1. amorphous Ga-Zn oxide (Ga:Zn = 1:5), metal with a share of the trapped electrons at interstitial H (charge -1; with two electrons trapped on metals): HSE06 ΔSCF on r2SCAN geometries (remark: not checked against measurements; a learned potential made the glass; most sites may ionize in a larger cell; most sites include a lasting rearrangement of the glass; most sites are probably less stable than at charge +1) 1σ width of the Zn 2p core-level shift (CLS) distribution for the 42 sites where that species is Zn 0.35 eV